DFT results

Within DFT-r2SCAN, zinc (P-3m1) is found to have a net magnetic moment μ of 0.00 μB per atom.
manganese nickel silicide (Mn2NiSi6) (Pmmm) was studied in DFT-r2SCAN, where its B0 equals 185 GPa.